Computed values

SrCuP (space group P63/mmc), As substituting for P, 1 in 8 / r2SCAN meta-GGA / lattice constant a 4.124 Å / lattice constant c 8.526 Å / mean distance from the doped site to its 3 nearest neighbours 2.459 Å / change in volume per atom 0.976 %